DFT results

## eta-Nb3Fe3N (Fd-3m, No. 227), double counting: fixed, bands: pbesol, kelvin: 600
PBEsol+DMFT at 600 K with a fixed double counting results
magnetic ions' share of the states at the poorer edge of the gap by DMFT, taken as 0 if there is no gap or a wide band sets it: 0.00 %